orthorhombic BaPt2Ga4 intermetallic (No. 71) by PBEsol + spin-orbit coupling -> superconducting critical temperature Tc at μ* = 0.10 0.26 K, superconducting critical temperature Tc at μ* = 0.16 0.00 K
tetragonal hafnium copper germanide HfCuGe2 (No. 129) by PBEsol + spin-orbit coupling -> superconducting gap parameter Δ 0.064 meV, London length λL 50 nm, coherence length ξ 1300 nm, phonon-enhanced Sommerfeld coefficient 5.5 mJ/(K² mol of formula units), sum of the spin-up and spin-down DOS at the Fermi energy 0.41 per eV per atom, unscreened plasma frequency 4.7 eV
trigonal Ba1 Mn1 O8 P2 (No. 147) by r²SCAN+U (remark: without LO-TO splitting) -> ω_max(Γ) 1142 cm^-1
monoclinic nickel diphosphide by DFT-HSE06 -> ion-clamped dielectric constant 15.0, refractive index 3.87, optical anisotropy Δn 0.198, optical reflectivity at photon energies below Eg 0.348, electronic polarizability volume 8.66 Å³ per formula unit